First-principles data

| formula | symmetry | case | method | remark | result |
|---|---|---|---|---|---|
| Zn4Hg2S5Se | P3m1, trigonal | substitutional indium impurity at the mercury site (site 1 of 2), 1 in 6 | LDA | doubtful: it includes the strain energy of another functional's geometry | substitution energy E_sub 0.16 eV |
| RuSbP | Pmn21 | - | r2SCAN | doubtful: the gap is so narrow that the bands may be inverted | average electron effective mass 0.66 m0 |